First-principles data

crystal  space group  system  theory  remark  result
PS₂F  Pnna  -  r2SCAN+rVV10  -  vibrational free energy at 50 K 59 meV atom⁻¹; vibrational free energy at 100 K 56 meV atom⁻¹; vibrational free energy at 200 K 43 meV atom⁻¹; vibrational free energy at 298 K 22 meV atom⁻¹; vibrational free energy at 600 K -79 meV atom⁻¹; vibrational free energy at 1000 K -270 meV atom⁻¹
ordered K₃OI₀.₅Br₀.₅  P4/mmm  -  r2SCAN+rVV10  -  largest phonon frequency in the Brillouin zone 334 cm^-1; ωLO,max at Γ 330 cm^-1; mean phonon frequency 130 cm^-1; Debye temperature ΘD based on the mean phonon frequency ⟨ω⟩ 250 K; largest gap in the vibrational density of states (VDOS) 24 cm^-1; zero-point energy (ZPE) 24.2 meV atom⁻¹
kalsilite (KAlSiO₄)  P6₃  conduction electrons  r2SCAN + spin-orbit coupling  -  Seebeck coefficient at 600 K and a carrier concentration of 1e+18 cm⁻³ -494 μV/K; Seebeck coefficient at 600 K and a carrier concentration of 1e+19 cm⁻³ -298 μV/K; Seebeck coefficient at 600 K and a carrier concentration of 1e+20 cm⁻³ -125 μV/K
CsY(SeO3)2  Pa-3  -  DFT (r2SCAN)  -  electronic part of the relative permittivity (εel) 3.20; phonon contribution to the static permittivity 6.00; optical index n 1.79; refractive index anisotropy (Δn) 0.000; sub-gap reflectivity R 0.080; αel 17.5 Å³ per formula unit
CsBiMo₂O₈  P3̄  -  DFT (r2SCAN)  -  largest phonon frequency in the Brillouin zone 968 cm^-1; ωLO,max at Γ 967 cm^-1; mean phonon frequency 319 cm^-1; Debye temperature ΘD based on the mean phonon frequency ⟨ω⟩ 612 K; largest gap in the vibrational density of states (VDOS) 356 cm^-1; zero-point energy (ZPE) 59.3 meV atom⁻¹
BaTe  Pm3̄m  hole transport  r2SCAN + spin-orbit coupling  The undoped crystal's own electrons and holes change the coefficient by 10 μV/K or more up to 10¹⁸ per cm³ at 900 K, and the second set's often at heavier doping and lower temperature too. Those values hang on the gap, and on giving electrons and holes the same relaxation time. r2SCAN usually makes a gap too narrow. HSE06 gives these bands a gap of 1.42 eV  Seebeck coefficient at 900 K and a carrier concentration of 1e+18 cm⁻³ 660 μV/K; Seebeck coefficient at 900 K and a carrier concentration of 1e+19 cm⁻³ 478 μV/K; Seebeck coefficient at 900 K and a carrier concentration of 1e+20 cm⁻³ 287 μV/K; Seebeck coefficient at 900 K and a carrier concentration of 1e+21 cm⁻³ 133 μV/K
MnRhP  P6̄2m  -  DFT (r2SCAN)  -  formation energy per atom -0.74 eV atom⁻¹
Zr₅CuSb₃  P6₃/mcm  -  DFT (r2SCAN)  -  dν/dP of the highest-wavenumber mode 3.6 cm-1/GPa; mode Grüneisen parameter γ of the highest optical phonon 1.67; γ_min for phonon modes with ω ≥ 50 cm-1 0.8; bulk modulus 124 GPa
Ce₂N₂Se  P3̄m1  -  DFT (r2SCAN)  -  centroid of the Ce-projected phonon DOS 149 cm^-1; centroid of the N-projected phonon DOS 393 cm^-1; centroid of the Se-projected phonon DOS 133 cm^-1
Ag₂HgSiSe₂S₂  Fmm2  -  DFT (r2SCAN)  -  centroid of the Ag-projected phonon DOS 69 cm^-1; centroid of the Hg-projected phonon DOS 52 cm^-1; centroid of the Si-projected phonon DOS 359 cm^-1; centroid of the Se-projected phonon DOS 150 cm^-1; centroid of the S-projected phonon DOS 249 cm^-1
bowieite (Rh₂S₃)  -  at T = 600 K  DFT (r2SCAN)  -  cubic force at classical thermal amplitudes (% of harmonic) 16; Γ_4ph as a percentage of Γ_total for heat-carrying phonons 4; Wigner coherence term as a percentage of total κL 3
Y4AgBiS8  R3m  -  r2SCAN+rVV10  -  largest phonon frequency in the Brillouin zone 355 cm^-1; ωLO,max at Γ 352 cm^-1; mean phonon frequency 180 cm^-1; Debye temperature ΘD based on the mean phonon frequency ⟨ω⟩ 346 K; largest gap in the vibrational density of states (VDOS) 24 cm^-1; zero-point energy (ZPE) 33.6 meV atom⁻¹
Sr2NdSbO6  P21/c  -  DFT (r2SCAN)  -  average self-force constant of Sr 105 N/m; average self-force constant of Nd 248 N/m; average self-force constant of Sb 569 N/m; average self-force constant of O 174 N/m
LiLa₄AuO₈  Cmmm  at T = 300 K  DFT (r2SCAN)  -  a-axis lattice thermal conductivity 5.7 W/(m K); κL,b 3.5 W/(m K); c-axis phonon thermal conductivity kph 5.5 W/(m K)
SrV₂O₆  Pnma  at T = 300 K  DFT (r2SCAN)  -  κph 3.5 W/(m K); lattice thermal conductivity κ_pure of isotopically pure material 3.5 W/(m K); polycrystalline lattice thermal conductivity (100 nm grain size) 2.9 W/(m K); thermal diffusivity α (lattice only) 1.4 mm²/s; ρc_v 2.45 MJ/(m³ K); heat-capacity-weighted mean anharmonic linewidth relative to frequency (%) 2.3
ordered Hf₀.₅Ti₀.₅S₃  Pm  -  r2SCAN + spin-orbit coupling  The undoped crystal's own electrons and holes change the coefficient by 10 μV/K or more up to 10¹⁹ per cm³ at 900 K, and the second set's often at heavier doping and lower temperature too. Those values hang on the gap, and on giving electrons and holes the same relaxation time. r2SCAN usually makes a gap too narrow. HSE06 gives these bands a gap of 1.46 eV  Seebeck coefficient S of the undoped material in its most conductive direction at 600 K -151 μV/K; Seebeck coefficient S of the undoped material in its most conductive direction at 900 K -51 μV/K; S (undoped, second-best conducting axis, 600 K) 490 μV/K; S (undoped, second-best conducting axis, 900 K) 340 μV/K; Seebeck coefficient S of the undoped material at 600 K along the principal axis of lowest conductivity 284 μV/K; Seebeck coefficient S of the undoped material at 900 K along the principal axis of lowest conductivity 397 μV/K